When negative charge carriers (e⁻) in SnBiBS4 (No. 4) is calculated with r²SCAN+SOC, the maximum PF/τ at 300 K is 17 ×10¹⁰ W/(m K² s), the maximum PF/τ at 600 K is 31 ×10¹⁰ W/(m K² s) and the maximum PF/τ at 900 K is 37 ×10¹⁰ W/(m K² s).
We ran r2SCAN on PdLaP (No. 194) and found that its plasma frequency along the a axis is 2.0 eV and its c-axis plasma frequency is 0.93 eV.
When AgGa5S8 (P-42m) is calculated with r2SCAN, the distance between the nearest gallium and sulfur atoms is 2.25 Å and the distance between the nearest silver and sulfur atoms is 2.54 Å.
When TiCr2NiO6 (No. 146) is calculated with HSE06, the high-frequency dielectric constant ε_∞ is 5.31, the refr. index is 2.30, the refractive index anisotropy (Δn) is 0.026, the sub-bandgap reflectance is 0.156 and the electronic part of the polarisability (α_el) is 13.9 Å³ per formula unit.
We ran r2SCAN on Mg3CaCs4F12 (No. 166) and found that its static dielectric constant is 6.7.
When LiHSeO3 (No. 19) is calculated with r2SCAN, the max. e31,f (clamped film) is 0.09 C/m2 and the energy-harvesting figure of merit FOM_max is 0.16 GPa.
We ran r²SCAN+SOC on BaZn2P2 (I4/mmm) (remark: The undoped crystal's own electrons and holes change the coefficient by 10 μV/K or more up to 10¹⁸ per cm³ at 300 K, up to 10¹⁹ at 600 K and up to 10²⁰ at 900 K, and the second set's often at heavier doping and lower temperature too. Those values, of which some even have their sign reversed, hang on the gap, and on giving electrons and holes the same relaxation time. r2SCAN usually makes a gap too narrow. HSE06 gives these bands a gap of 0.53 eV) and found that its undoped thermopower at 300 K with ∇T along a is -249 μV K⁻¹, its undoped thermopower at 600 K with ∇T along a is -166 μV K⁻¹, its undoped thermopower at 900 K with ∇T along a is -116 μV K⁻¹, its Seebeck tensor component S_cc at 300 K without doping is 325 μV K⁻¹, its Seebeck tensor component S_cc at 600 K without doping is 218 μV K⁻¹ and its Seebeck tensor component S_cc at 900 K without doping is 169 μV K⁻¹.
When Ni2SeS (Cmm2) (at 300 K) is calculated with r2SCAN (remark: metallic, and in good metals electrons carry most of the heat; the lattice part leaves out scattering by electrons, so may be too high), the κ_L is 2.6 W/(m·K), the lattice thermal conductivity without isotope scattering is 2.6 W/(m·K), the κ_L at 100 nm grain size is 1.8 W/(m·K), the phonon thermal diffusivity D_ph is 1.2 mm²/s, the C_V is 2.18 MJ/(m³ K) and the heat-capacity-weighted anharmonic linewidth-to-frequency ratio in percent is 3.1.
When wurtzite InSb (P63mc) is calculated with r²SCAN+rVV10, the gravimetric heat capacity (T = 300 K) is 0.205 kJ/(kg K).
We ran r2SCAN on Pd5B2 (C2/c) and found that its percent a-axis strain at 1% volumetric strain is 0.43, its relative change in lattice constant b (%) for a volume expansion of 1% is 0.26 and its percent expansion of the c axis for 1% volume expansion is 0.31.
When BiCa3N (No. 194) (at 600 K) is calculated with r²SCAN+rVV10, the heat-carrier mean free path (median) is 9.1 nm, the κ-weighted median phonon speed is 2.9 km s⁻¹ and the median phonon lifetime (heat-carrying modes) is 2.4 ps.
When Sr6TeSe3S2 (No. 12) is calculated with HSE06, the high-frequency dielectric constant ε_∞ is 4.64, the refr. index is 2.15, the refractive index anisotropy (Δn) is 0.008, the sub-bandgap reflectance is 0.134 and the electronic part of the polarisability (α_el) is 47.8 Å³ per formula unit.